Formula	Space group	System	Method	Result
SrHOBr	P6_3mc, hexagonal	(11-20)-oriented surface, 4.1-Å-thick slab	r2SCAN+D3(BJ)	surface energy σ 0.52 J/m^2
SnSi3C	Imm2, orthorhombic	(010)-oriented surface, 5.6-Å-thick slab	DFT-PBEsol	density of states within about 0.2 eV of the Fermi energy 0.292 states/eV per atom
Cr5Pt3	Cmmm, orthorhombic	-	PBEsol+DMFT	highest long-lived on-site d-electron moment in the paramagnetic (PM) phase 1.458 μB; max. instantaneous d moment 2.553 μB
Nb3CrAl2C2	P3m1	(11-20) surface, 7.6 Å film	DFT-HSE06	total magnetic moment per atom 0.27 μ_B/atom
La2AsTe	R-3m, rhombohedral	neutral As monovacancy, 28-atom host supercell	DFT-r2SCAN	density of states within about 0.4 eV of the Fermi energy 0.484 states/eV per atom
CaZn2TeO6	R3, rhombohedral	-	r2SCAN+rVV10	calculated largest eigenvalue gap in the neighborhood of the Fermi level 2.783 eV; calculated highest occupied to lowest unoccupied eigenvalue gap 2.783 eV
Rb2ZnGe	Cmcm, orthorhombic	-	DFT-PBEsol	effective mass of electrons 0.21 m₀
CoNiCu3	I4mm	-	PET-OMat-S (machine-learned potential)	elastic stiffness constant C44 93.41 GPa; Poisson's ratio from the Hill-averaged bulk and shear moduli 0.322; v_L (polycrystal) 5.258 km s⁻¹; polycrystalline shear wave velocity 2.697 km s⁻¹; Debye temperature from elastic constants 399.7 K